Calculated properties

SiMe3(NHSiMe3) adsorbed on bare bixbyite Y2O3(111), intact molecule, surface coverage 0.52 nm^-2 / r2SCAN+rVV10 / closest bonding distance of adsorbate C to surface Y 2.98 Å / closest bonding distance of adsorbate N to surface Y 2.88 Å / shortest H-bond distance r(H···O), adsorbate N-H donor 1.90 Å / largest change in N-H bond length on adsorption 0.029 Å / largest change in Si-N bond length on adsorption 0.018 Å / largest change in Si-C bond length on adsorption 0.016 Å